First-principles data

DFT-PBEsol run on MnCoRhSn [Pmmm] finished: D_calc = 9.895 g/cm3, mean nearest-neighbour distance = 2.641 Å, cell length a = 3.344 Å, b-axis lattice constant = 4.088 Å, c-axis length = 4.118 Å, mean Rh-site bond distance (CN = 14) = 2.819 Å
vdW-DF-cx run on Ba₂CuO₂F [R3̄m], +1% biaxial strain in the (0001) plane finished: mean atomic volume = 21.5 Å3/atom